compound; symmetry; functional; result
RbEu(SO4)2; C2/c; DFT (r2SCAN); "V_zz(Rb) 1.73 ×10²¹ V/m²; asymmetry parameter of the electric field gradient at Rb 0.99; magnitude of the Rb quadrupole coupling constant 5.58 MHz; highest pure quadrupole resonance frequency of rubidium 3.21 MHz; V_zz(S) 0.62 ×10²¹ V/m²; asymmetry parameter of the electric field gradient at S 0.22"
monoclinic GaSnIrS₂; Cm, monoclinic; DFT (r2SCAN); "V_zz(Ga) -14.6 ×10²¹ V/m²; asymmetry parameter of the electric field gradient at Ga 0.06; magnitude of the Ga quadrupole coupling constant 60.2 MHz; highest pure quadrupole resonance frequency of gallium 30.1 MHz; V_zz(Sn) -32.5 ×10²¹ V/m²; asymmetry parameter of the electric field gradient at Sn 0.77"
tetragonal Ti₂Ni₂Ag; P4/mbm, tetragonal; DFT (r2SCAN); "V_zz(Ti) -2.83 ×10²¹ V/m²; asymmetry parameter of the electric field gradient at Ti 0.76; magnitude of the Ti quadrupole coupling constant 16.9 MHz; highest pure quadrupole resonance frequency of titanium 3.40 MHz; V_zz(Ni) 4.15 ×10²¹ V/m²; asymmetry parameter of the electric field gradient at Ni 0.21"
orthorhombic TlAuUS₃; Cmcm, orthorhombic; r2SCAN+rVV10; "V_zz(Tl) 11.6 ×10²¹ V/m²; asymmetry parameter of the electric field gradient at Tl 0.63"
tetragonal Y₂RuZn; P4/mmm, tetragonal; DFT (r2SCAN); "V_zz(Zn) -0.63 ×10²¹ V/m²; asymmetry parameter of the electric field gradient at Zn 0.00; magnitude of the Zn quadrupole coupling constant 1.87 MHz; highest pure quadrupole resonance frequency of zinc 0.560 MHz"
orthorhombic Sr₂Pd₂Ag; Immm, orthorhombic; DFT (r2SCAN); "V_zz(Sr) 4.44 ×10²¹ V/m²; asymmetry parameter of the electric field gradient at Sr 0.77; magnitude of the Sr quadrupole coupling constant 32.7 MHz; highest pure quadrupole resonance frequency of strontium 5.18 MHz; V_zz(Pd) 12.1 ×10²¹ V/m²; asymmetry parameter of the electric field gradient at Pd 0.72"
trigonal NiRhRuO₆; P-31c, trigonal; r2SCAN+U; "V_zz(Ni) -0.61 ×10²¹ V/m²; asymmetry parameter of the electric field gradient at Ni 0.00; magnitude of the Ni quadrupole coupling constant 2.39 MHz; highest pure quadrupole resonance frequency of nickel 1.19 MHz; V_zz(Rh) 1.81 ×10²¹ V/m²; asymmetry parameter of the electric field gradient at Rh 0.00"
rhombohedral Sc₃ZnN; R-3c, rhombohedral; DFT (r2SCAN); "V_zz(Sc) -6.57 ×10²¹ V/m²; asymmetry parameter of the electric field gradient at Sc 0.02; magnitude of the Sc quadrupole coupling constant 35.0 MHz; highest pure quadrupole resonance frequency of scandium 7.49 MHz; V_zz(Zn) -1.27 ×10²¹ V/m²; asymmetry parameter of the electric field gradient at Zn 0.00"
rhombohedral Sr₂LaIrO₆; R-3, rhombohedral; DFT (r2SCAN); "V_zz(Sr) 4.66 ×10²¹ V/m²; asymmetry parameter of the electric field gradient at Sr 0.00; magnitude of the Sr quadrupole coupling constant 34.4 MHz; highest pure quadrupole resonance frequency of strontium 5.73 MHz; V_zz(La) 12.0 ×10²¹ V/m²; asymmetry parameter of the electric field gradient at La 0.00"
monoclinic Ag₂MnS₃; Cc, monoclinic; DFT (r2SCAN); "V_zz(Mn) 0.76 ×10²¹ V/m²; asymmetry parameter of the electric field gradient at Mn 0.99; magnitude of the Mn quadrupole coupling constant 6.03 MHz; highest pure quadrupole resonance frequency of manganese 1.60 MHz"
orthorhombic LiAgCaBr₄; Imma, orthorhombic; r2SCAN+rVV10; "V_zz(Ca) -0.89 ×10²¹ V/m²; asymmetry parameter of the electric field gradient at Ca 0.54; magnitude of the Ca quadrupole coupling constant 0.881 MHz; highest pure quadrupole resonance frequency of calcium 0.183 MHz"
Y2AuSi2; P4/mbm; DFT (r2SCAN); "V_zz(Y) -4.55 ×10²¹ V/m²; asymmetry parameter of the electric field gradient at Y 0.84; V_zz(Si) -4.20 ×10²¹ V/m²; asymmetry parameter of the electric field gradient at Si 0.47"
triclinic C₂₆H₂₈CdN₄O₈; P-1, triclinic; r2SCAN+rVV10; "V_zz(Cd) -10.3 ×10²¹ V/m²; asymmetry parameter of the electric field gradient at Cd 0.63"
monoclinic LiScGe₂O₆; P2₁/c, monoclinic; DFT (r2SCAN); "V_zz(Li) -0.112 ×10²¹ V/m²; asymmetry parameter of the electric field gradient at Li 0.69; magnitude of the Li quadrupole coupling constant 0.108 MHz; highest pure quadrupole resonance frequency of lithium 0.058 MHz; V_zz(Sc) 1.55 ×10²¹ V/m²; asymmetry parameter of the electric field gradient at Sc 0.41"
Nb6AlSb; Pm-3; DFT (r2SCAN); "V_zz(Nb) 8.82 ×10²¹ V/m²; asymmetry parameter of the electric field gradient at Nb 0.86; magnitude of the Nb quadrupole coupling constant 68.2 MHz; highest pure quadrupole resonance frequency of niobium 10.7 MHz; V_zz(Al) 0.00 ×10²¹ V/m²; V_zz(Sb) 0.00 ×10²¹ V/m²"
monoclinic K₂Pu₂HfTe₆; C2/m, monoclinic; r2SCAN+rVV10; "V_zz(K) -0.81 ×10²¹ V/m²; asymmetry parameter of the electric field gradient at K 0.21; magnitude of the K quadrupole coupling constant 1.18 MHz; highest pure quadrupole resonance frequency of potassium 0.594 MHz; V_zz(Hf) 3.42 ×10²¹ V/m²; asymmetry parameter of the electric field gradient at Hf 0.98"
BaNiPdSb2; I-4m2; DFT (r2SCAN); "V_zz(Ba) -2.44 ×10²¹ V/m²; asymmetry parameter of the electric field gradient at Ba 0.00; magnitude of the Ba quadrupole coupling constant 13.9 MHz; highest pure quadrupole resonance frequency of barium 6.97 MHz; V_zz(Ni) 0.31 ×10²¹ V/m²; asymmetry parameter of the electric field gradient at Ni 0.00"
tetragonal Na₂Sr₂Tl; I4/mmm, tetragonal; DFT (r2SCAN); "V_zz(Na) -0.10 ×10²¹ V/m²; asymmetry parameter of the electric field gradient at Na 0.00; magnitude of the Na quadrupole coupling constant 0.259 MHz; highest pure quadrupole resonance frequency of sodium 0.129 MHz; V_zz(Sr) 1.55 ×10²¹ V/m²; asymmetry parameter of the electric field gradient at Sr 0.00"
tetragonal CaLa₂Cu; P4mm, tetragonal; DFT (r2SCAN); "V_zz(Ca) -0.44 ×10²¹ V/m²; asymmetry parameter of the electric field gradient at Ca 0.00; magnitude of the Ca quadrupole coupling constant 0.430 MHz; highest pure quadrupole resonance frequency of calcium 0.092 MHz; V_zz(Cu) -0.98 ×10²¹ V/m²; asymmetry parameter of the electric field gradient at Cu 0.00"
monoclinic NaTlCdCl₄; P2₁/m, monoclinic; r2SCAN+rVV10; "V_zz(Cd) -4.71 ×10²¹ V/m²; asymmetry parameter of the electric field gradient at Cd 0.96"
orthorhombic NbNiRuPt; Pmmm, orthorhombic; DFT (r2SCAN); "V_zz(Nb) 1.64 ×10²¹ V/m²; asymmetry parameter of the electric field gradient at Nb 0.94; magnitude of the Nb quadrupole coupling constant 12.7 MHz; highest pure quadrupole resonance frequency of niobium 1.95 MHz; V_zz(Ni) 2.14 ×10²¹ V/m²; asymmetry parameter of the electric field gradient at Ni 0.87"
LaFeP2; P4/nmm; DFT (r2SCAN); "V_zz(La) -9.47 ×10²¹ V/m²; asymmetry parameter of the electric field gradient at La 0.03; magnitude of the La quadrupole coupling constant 47.2 MHz; highest pure quadrupole resonance frequency of lanthanum 10.1 MHz; V_zz(Fe) -0.54 ×10²¹ V/m²; asymmetry parameter of the electric field gradient at Fe 0.86"
Mg4Co7P6; Im-3m; DFT (r2SCAN); "V_zz(Mg) 2.79 ×10²¹ V/m²; asymmetry parameter of the electric field gradient at Mg 0.00; magnitude of the Mg quadrupole coupling constant 13.4 MHz; highest pure quadrupole resonance frequency of magnesium 4.02 MHz; V_zz(P) 0.26 ×10²¹ V/m²; asymmetry parameter of the electric field gradient at P 0.00"
monoclinic Mg₆Ga₂Al; C2/m, monoclinic; DFT (r2SCAN); "V_zz(Ga) 0.70 ×10²¹ V/m²; asymmetry parameter of the electric field gradient at Ga 0.51; magnitude of the Ga quadrupole coupling constant 2.90 MHz; highest pure quadrupole resonance frequency of gallium 1.51 MHz; V_zz(Al) -1.59 ×10²¹ V/m²; asymmetry parameter of the electric field gradient at Al 0.27"
V5W2Fe; I4/mmm; DFT (r2SCAN); "V_zz(W) 9.36 ×10²¹ V/m²; asymmetry parameter of the electric field gradient at W 0.00; V_zz(Fe) 1.05 ×10²¹ V/m²; asymmetry parameter of the electric field gradient at Fe 0.00"
hexagonal Cu₂ZrIn; P6₃/mmc, hexagonal; DFT (r2SCAN); "V_zz(Cu) -1.18 ×10²¹ V/m²; asymmetry parameter of the electric field gradient at Cu 0.00; magnitude of the Cu quadrupole coupling constant 6.25 MHz; highest pure quadrupole resonance frequency of copper 3.13 MHz; V_zz(Zr) -1.67 ×10²¹ V/m²; asymmetry parameter of the electric field gradient at Zr 0.00"
rhombohedral K₃Ag₃Bi₂; R-3m, rhombohedral; r2SCAN+rVV10; "V_zz(Ag) -16.2 ×10²¹ V/m²; asymmetry parameter of the electric field gradient at Ag 0.26; V_zz(Bi) 24.1 ×10²¹ V/m²; asymmetry parameter of the electric field gradient at Bi 0.00; magnitude of the Bi quadrupole coupling constant 246 MHz; highest pure quadrupole resonance frequency of bismuth 41.0 MHz"
TaPd4Cu3; I4/mmm; DFT (r2SCAN); "V_zz(Ta) -8.36 ×10²¹ V/m²; asymmetry parameter of the electric field gradient at Ta 0.00; magnitude of the Ta quadrupole coupling constant 640 MHz; highest pure quadrupole resonance frequency of tantalum 137 MHz; V_zz(Pd) -5.60 ×10²¹ V/m²; asymmetry parameter of the electric field gradient at Pd 0.67"
trigonal Zr₈Sn₂C₃N₃; P-3m1, trigonal; DFT (r2SCAN); "V_zz(Sn) -29.5 ×10²¹ V/m²; asymmetry parameter of the electric field gradient at Sn 0.00"
triclinic Gd₃CuO₆; P-1, triclinic; DFT (r2SCAN); "V_zz(Cu) -12.0 ×10²¹ V/m²; asymmetry parameter of the electric field gradient at Cu 0.15; magnitude of the Cu quadrupole coupling constant 63.6 MHz; highest pure quadrupole resonance frequency of copper 31.9 MHz"
monoclinic Ba₂ZnV₂O₈; P2₁/c, monoclinic; DFT (r2SCAN); "V_zz(Zn) 2.69 ×10²¹ V/m²; asymmetry parameter of the electric field gradient at Zn 0.73; magnitude of the Zn quadrupole coupling constant 7.93 MHz; highest pure quadrupole resonance frequency of zinc 2.19 MHz"
orthorhombic YCuAl; Pnma, orthorhombic; DFT (r2SCAN); "V_zz(Y) 4.92 ×10²¹ V/m²; asymmetry parameter of the electric field gradient at Y 0.66; V_zz(Cu) 1.76 ×10²¹ V/m²; asymmetry parameter of the electric field gradient at Cu 1; magnitude of the Cu quadrupole coupling constant 9.39 MHz; highest pure quadrupole resonance frequency of copper 5.41 MHz"